DFT results

BEEF-vdW run on cubic PtCr3N (#221) (remark: not the ground state; doubtful; without LO-TO splitting) finished: highest phonon wavenumber at q = 0 (without LO–TO splitting) = 645 cm⁻¹
AFQMC run on monoclinic Al2GaAs2P (#8) finished: atomisation energy per atom = 3.867 eV per atom